Simulation summary

| compound | system | method | remark | ¹¹⁵In C_Q [MHz] |
|---|---|---|---|---|
| amorphous InGaZnO$_{4}$ (a-InGaZnO$_{4}$) | In atom (bonded to 6 O and 1 H; to 6 O without the defect; 1.93 Å from the defect) at interstitial H (charge -1; as H on metal; nearest metals Zn at 1.7 Å, In at 1.9 Å, Zn at 2.4 Å, In at 3.1 Å and Ga at 3.5 Å) | HSE06 on r2SCAN geometries | such values missed their lab check, which had only other elements; a learned potential made the glass; usually not the lowest form at this charge | 165 |